| Crystal | Space group | System | Theory | Remark | Result |
|---|---|---|---|---|---|
| wurtzite gallium(III) nitride | P63mc | Cd_Ga–In_Ga pair, charge +1, spin 1, about C1 symmetry, nucleus: Ga with 4 N at 1.93 to 1.95 Å, 5.19 Å from the atom with the most spin | HSE | the isotropic part lacks core polarization | principal ⁶⁹Ga hyperfine value (smallest in size) -42.7 MHz; principal ⁶⁹Ga hyperfine value (middle in size) -45.2 MHz; principal ⁶⁹Ga hyperfine value (largest in size) -45.9 MHz |
| gallium interstitial in amorphous HfO2 | - | ensemble mean over amorphous models, lowest-energy site in each | DD-PBE0 on r²SCAN geometries | not checked against measurements; a learned potential made the glass; charge or spin leaves the guest in some cells | transition level above valence band (+1/0) 4.60 eV |
| subsurface interstitial S under the Rh(110) surface | - | 1.6 S atoms/nm², most stable site up to 2.15 Å deep | RPBE on rescaled rev-vdW-DF2 geometries | the same calculation in rev-vdW-DF2 missed its lab check on pure metals; a host atom moved far off its site | absorption energy (S taken from gaseous H2S minus H2, negative if exothermic) 1.30 eV; energy relative to S on the surface 3.11 eV |
| Ti diffusion in fcc Cu along the Σ3 (111) symmetric tilt grain boundary with tilt axis [1-10] | - | - | GGA-PBEsol | the same calculation in r2SCAN missed its lab check | energy of the substitutional Ti above the most stable state of Ti there 0.00 eV; energy of the pair of substitutional Ti and a vacancy on Cu sites above the most stable state of Ti there 1.18 eV |
| amorphous In-Ga-O with In:Ga = 1:2 | - | O atom (bonded to 3 Ga at 1.84 to 1.93 Å), sample 7, generated by quenching, no defect introduced | HSE06 on r²SCAN geometries | such values missed their lab check; a learned potential made the glass | quadrupole coupling C_Q of ¹⁷O 6.82 MHz |
| OH-terminated α-cristobalite SiO2(101) with 4.9 OH nm⁻² as single silanols | - | reaction O-SiHCl(OH)* + H2O → O-SiH(OH)2* + HCl (co-reactant's ligand exchange; following O-H* + SiHCl3 → O-SiHCl2* + HCl and then O-SiHCl2* + H2O → O-SiHCl(OH)* + HCl; the grafted Si is bonded to one O of the surface), 1.63 nm² supercell | HSE06-D3(BJ)//r²SCAN+rVV10 with a CCSD(T) cluster correction | r2SCAN+rVV10 missed its lab check on barriers; a higher saddle may lie on the way | activation barrier (largest rise from a minimum to a saddle) 1.12 eV; transition-state energy (relative to the separated reactants) 0.38 eV; reverse barrier (largest rise from a minimum to a saddle) 0.82 eV |
| 4H-SiC | P63mc | Sc on Si's site next to a vacancy of C, 4H polytype, charge 0, spin 1/2, on the hexagonal site of C and the quasi-cubic site of Si, about Cs symmetry, nucleus: Si with 4 C at 1.88 to 1.91 Å, 3.0 Å from the atom with the most spin | HSE | - | net spin on the atom (in its Voronoi cell) 0.023 electrons; net s spin on the atom (in its PAW sphere) 0.003 electrons; net p spin on the atom (in its PAW sphere) 0.008 electrons; net d spin on the atom (in its PAW sphere) 0.004 electrons |
| amorphous InGaZnO4 with a surface OH density of 6.9 nm⁻² | - | C atom (bonded to 2 H, N and C; C-N 1.45 Å, C-C 1.53 Å; one of 2 alike) of intact adsorbed SiH2(NEt2)2, adsorbate coverage of 0.43 per nm² | r²SCAN+rVV10 | one small patch, and a learned potential made the glass; the surface is metastable, as it has a lower form; at best metastable, as a reacted form is lower; a bond of the surface opens | shortest bond length C-H 1.09 Å; longest bond length C-H 1.10 Å; height above the adsorbate-free surface's top heavy atom 3.2 Å |
| a bilayer of SnSSe (Se-Sn-S from the bottom) on GaSe in AbbA AbC stacking | - | sites lettered from the bottom, anions in capitals, strained to a common lattice | optB86b-vdW | not checked against measurements | electrostatic potential step (vacuum above minus below) -404.1 mV |
| initially bare rutile SnO2(110), after adsorbing 0.8 HBr per nm² | - | reaction HBr(g) → HBr(surface, split or whole), 1.29 nm² cell | RPBE//r²SCAN+rVV10 | not checked against measurements; sensitive to the slab's thickness | mean reaction energy (from zero up to this coverage) -1.64 eV |
| B on Si's site near the interface of SiO2 on Si(001) (model 3) | - | 1.8 Å from interface 1 on the Si side | HSE | one site in one model; shallow levels aren't counted | stable charge across the gap of Si -1 e |
| amorphous Ga-Zn-O with Ga:Zn = 2:1 | - | Ga atom (bonded to 4 O; 3.71 Å from the defect) at interstitial H (charge -1; as a hydroxyl; nearest metals Zn at 2.3 Å, Ga at 2.4 Å, Ga at 2.5 Å, Ga at 2.7 Å and Ga at 2.8 Å) | LAK on r²SCAN geometries | such values missed their lab check; a learned potential made the glass; metals trap two of the electrons; includes a lasting rearrangement of the glass | quadrupole coupling C_Q of ⁷¹Ga 22.1 MHz |
| Σ7 (321) symmetric tilt boundary about [-111] in CsCl-type NiAl with copper in place of aluminum | - | with 1.09 solute atoms per square nanometre | LAK + Landauer transport | the same calculation in r2SCAN missed its lab check on pure metals' clean boundaries; may not be converged; the boundary changed form in its last relaxation | specific resistance added to the clean boundary's 0.027 fΩ m²; specific resistance 0.818 fΩ m²; mean electron reflection probability 46.0 %; Landauer conductance per area 0.5629 ×10¹⁵ S/m² |
| sapphire (aluminum oxide) | - | Ta_i, charge +2, spin 1/2, about Ci symmetry, nucleus: O with 4 Al at 1.88 to 2.20 Å and 1 Ta at 2.11 Å, 2.11 Å from the atom with the most spin, mean of 2 alike | r²SCAN on HSE06 geometries | this charge is never the stable one; in a test radical the isotropic part was over 25% off the all-electron value | isotropic ¹⁷O hyperfine coupling a -3.83 MHz; axial ¹⁷O hyperfine coupling b (A∥ = a + 2b) -5.49 MHz |
| amorphous In-Zn-O with In:Zn = 1:5 | - | Zn atom (bonded to 4 O at 1.93 to 2.01 Å), sample 3, generated by quenching, no defect introduced | r²SCAN | such values missed their lab check; a learned potential made the glass | quadrupole coupling C_Q of ⁶⁷Zn 20.7 MHz; field-gradient asymmetry η 0.23 |
| magnesia (MgO) | Fm-3m | Ni_Mg, net spin moment: 1 μB for charge +1, 2 μB for charge 0 | r²SCAN | from an extrapolated curve; such barriers missed their lab check, and real ones can be far lower | classical capture barrier from the configuration-coordinate curves (hole capture at charge 0) 0.04 eV; Marcus capture barrier (hole capture at charge 0) 0.06 eV |
| tungsten (W) | Pm-3n | vacancy-mediated Fe diffusion, on the W sublattice, in a pair with one W vacancy | RPBE on r²SCAN geometries | the same calculation in r2SCAN missed its lab check on differences between solutes | activation energy of diffusion with equilibrium vacancies 6.21 eV; activation energy of diffusion at a fixed vacancy concentration 2.74 eV |
| amorphous In-Ga-Zn oxide (In:Ga:Zn = 5:1:6) | - | O atom (bonded to 3 In; 3.02 Å from the defect) at an O vacancy (charge +2; the missing O was bonded to 1 In and 2 Zn; nearest metals In at 2.2 Å, Zn at 2.7 Å, Zn at 2.8 Å, Zn at 2.8 Å and Zn at 3.0 Å) | LAK on r²SCAN geometries | such values missed their lab check; a learned potential made the glass; includes a lasting rearrangement of the glass | quadrupole coupling C_Q of ¹⁷O 4.84 MHz |
| an O vacancy with added F near the interface of amorphous ZrO2 on amorphous SiO2 | - | 0.3 Å into the amorphous ZrO2 from interface 1 | r²SCAN | one site in one model; the glass itself may hold the carrier; the same calculation in HSE06 missed its lab check | transition level above valence band of amorphous ZrO2 (+1/0) 3.88 eV |
| bare CoSi2(111), ending in a Si-Co-Si trilayer | - | ordered monolayer of the amine C12H27N (R-NH2 → RNH2*, R = dodecyl), 5.47 × 10¹⁴ molecules/cm², 2 per cell | BEEF-vdW on rev-vdW-DF2 geometries | not checked against measurements; not every molecule is bonded to the surface | reaction energy per molecule (from the uncoated surface and the gas, negative if favourable) 0.04 eV |
| WSi2(112) surface reaction Si3H8* → SiH3SiH2SiH2* + H* (tetragonal structure, Si-terminated slab, 9.6 at./nm² of preadsorbed Si) | - | surface cell area 1.24 nm² | rev-vdW-DF2 | this method missed its lab check on clean surfaces' barriers; the surface itself rearranges | reverse activation barrier from the separately adsorbed products 1.26 eV |
| N_O near the SiO2/Al0.25Ga0.75N heterointerface on the polar faces | - | 1.2 Å into amorphous SiO2 from interface 2 (N face, (000-1), of Al0.25Ga0.75N), site bonded to 2 Si | HSE | one site in one model; one charge is only metastable; includes a wider rearrangement of the stack; not converged with the cell's size; this method missed its lab check; includes rebonding | vertical level above valence band of Al0.25Ga0.75N (charge +3 to +2) 0.91 eV; relaxation energy after the vertical transition (charge +3 to +2) 1.48 eV; mass-weighted displacement ΔQ between the charge states (+3/+2) 3.2 amu^½ Å |
| Me-amd adsorbates on Ni2Al3(10-11) with Al termination | - | 1.21 nm² cell, Me-amd: N,N'-dimethylacetamidinate | rev-vdW-DF2 | - | work function (0.8 per nm²) 2.98 eV; mean Bader charge per adsorbate (0.8 per nm²) -0.98 e; work function (1.7 per nm²) 2.41 eV; mean Bader charge per adsorbate (1.7 per nm²) -1.00 e; work function (2.5 per nm²) 2.07 eV; mean Bader charge per adsorbate (2.5 per nm²) -1.01 e |
| hydroxylated bixbyite Y2O3(111), with 3.1 bridging OH per nm² | - | band of the Si-O stretch of O bonded to Si and two Y (one mode per cell) at the reacting site after the step O-H* + SiMe3(NMe2) → O-SiMe3* + HNMe2, 1.9 nm² cell | r²SCAN+rVV10 | such values missed their lab check in r2SCAN+rVV10; the product may have lower forms | harmonic wavenumber 954 cm-1; harmonic wavenumber with D in place of H 937 cm-1 |